Simulation summary

Cs3TiOF5 (space group I4mm, no. 107); DFT (r2SCAN); average volume per atom: 21.3 A^3/atom
FrTlPb (space group Cm, no. 8); DFT (r2SCAN); average volume per atom: 46.3 A^3/atom
CrNi12Ge3 (space group P4/mmm); DFT (r2SCAN); average volume per atom: 11.0 A^3/atom
Hf2TiNi4Sb4 (space group I-42m, no. 121); DFT (r2SCAN); average volume per atom: 19.3 A^3/atom
Sr2Pd3CuGe4 (space group P-4m2, no. 115); DFT (r2SCAN); average volume per atom: 19.5 A^3/atom
La2CuAl7 (space group P-4m2); DFT (r2SCAN); average volume per atom: 20.5 A^3/atom
NpZn3As3 (space group R-3, no. 148); DFT (r2SCAN); average volume per atom: 21.9 A^3/atom
ZrZn7 (space group P4/mmm, no. 123); DFT (r2SCAN); average volume per atom: 15.2 A^3/atom
RbLiPuO3 (space group P21/m, no. 11); r2SCAN+U; average volume per atom: 16.9 A^3/atom
Sc2Zn3Ga (space group Fmmm, no. 69); DFT (r2SCAN); average volume per atom: 17.2 A^3/atom
AuZnBi (space group R-3m, no. 166); r2SCAN+rVV10; average volume per atom: 22.9 A^3/atom
InPuCl5 (space group P1, no. 1); r2SCAN+U; average volume per atom: 29.4 A^3/atom
CsCuUS4 (space group P21/m, no. 11); r2SCAN+rVV10; average volume per atom: 24.0 A^3/atom
Ba3H5Br (space group Cmcm, no. 63); DFT (r2SCAN); average volume per atom: 21.1 A^3/atom
Ba3Ta2MoO9 (space group P-3m1); r2SCAN+U; average volume per atom: 13.9 A^3/atom
Sc3Au2Ga3 (space group P-62m, no. 189); DFT (r2SCAN); average volume per atom: 18.9 A^3/atom
Sr2ZrVO6 (space group P-1, no. 2); r2SCAN+U; average volume per atom: 12.7 A^3/atom
MgHfZr (space group P4/nmm); DFT (r2SCAN); average volume per atom: 22.6 A^3/atom
Sr2Au6Si3 (space group P-62m, no. 189); DFT (r2SCAN); average volume per atom: 20.8 A^3/atom
Cu3CrS4 (space group I-42m, no. 121); DFT (r2SCAN); average volume per atom: 17.6 A^3/atom
TlSrMnCl5 (space group C2/c, no. 15); r2SCAN+U+rVV10; average volume per atom: 31.2 A^3/atom
Hf3Pd (space group P4/mmm, no. 123); DFT (r2SCAN); average volume per atom: 19.9 A^3/atom
Cu4In3Sn (space group Pmm2, no. 25); DFT (r2SCAN); average volume per atom: 17.7 A^3/atom
Ag2Br4Cl (space group C2/m, no. 12); r2SCAN+rVV10; average volume per atom: 27.6 A^3/atom